{"compound": "tetragonal MnFe₂Ni(110) surface", "space_group": "P4mm", "system": "3.4 Å film", "method": "DFT (PBEsol)", "net magnetic moment μ [Bohr magnetons per atom]": 2.5}
{"compound": "hexagonal BaTaSe₃", "space_group": "P6₃/mmc", "system": "Sc_{Ba} defect, 1 in 6", "method": "r2SCAN meta-GGA", "substitution energy [eV]": 2.0}
{"compound": "trigonal In₄Al₁₉GeAs₄Sb₂₀", "space_group": "P3m1", "method": "r2SCAN+D3(BJ)", "remark": "doubtful: the moment doesn't fit the electron count, so bands are partly filled on this k-mesh", "theoretical largest energy gap near the Fermi level [eV]": 0.215, "theoretical occupied-unoccupied gap [eV]": 0.000}
{"compound": "tetragonal MgCuP", "space_group": "P4/nmm", "method": "sX-LDA", "remark": "doubtful: the gap is so narrow that the bands may be crossed or inverted", "theoretical minimum direct energy gap [eV]": 0.906}